Crystal & measured & Theory & Least direct gap by G0W0 from r2SCAN [eV] & Excess of the least direct gap over the band gap by G0W0 from r2SCAN [eV] \\
\hline
defect chalcopyrite cadmium gallium sulfide & smallest direct gap = 3.44 eV (direct, optical absorption) & G0W0@r2SCAN & 3.78 & 0.00 \\